Simulation summary

Q: What does DFT (r2SCAN) give for Os on amorphous Al2O3 (remark: a learned potential made the glass)?
A: The work function of the parted electrode is 4.92 eV and the unrelaxed work of separation is 1.65 J/m².

Task: estimate the DFT (r2SCAN) result for a Ti₃Si electrode on amorphous Al₂O₃ (remark: a learned potential made the glass).
Answer: work function of the parted electrode 3.48 eV and unrelaxed work of separation 2.80 J/m²

Q: What does DFT (r2SCAN) give for a PtSi₃ electrode on amorphous Al₂O₃ (remark: a learned potential made the glass)?
A: The work function of the parted electrode is 4.74 eV and the unrelaxed work of separation is 1.83 J/m².

Q: What does DFT (r2SCAN) give for Ta3Sb on amorphous HfO2 (remark: a learned potential made the glass)?
A: The work function of the parted electrode is 4.25 eV and the unrelaxed work of separation is 0.998 J/m².